YFe4Ni8 [C2/m], neutral missing nickel atom (V(Ni)) (10-fold site), 26-atom cell, from the pure elements | N12 (remark: doubtful: it includes the strain energy of another functional's geometry) | defect formation enthalpy ΔH_f 1.83 eV